First-principles data

Within HSE, interstitial O next to interstitial O in HfO2 (Pca21) (charge -1, spin 1/2, about C1 symmetry, nucleus: O with 1 O at 2.01 Å and 3 Hf at 2.05 to 2.47 Å, part of the defect and with the most spin) (remark: this charge is never the stable one; the electron may be partly the host's own) is found to have a smallest-magnitude principal value of the ¹⁷O hyperfine tensor of 27.2 MHz, a ¹⁷O HFC principal value Aii (second largest in magnitude) of 28.5 MHz, a largest-magnitude principal value of the ¹⁷O hyperfine tensor of -244 MHz and a core-polarisation term of the isotropic ¹⁷O HFCC of 78.2 MHz.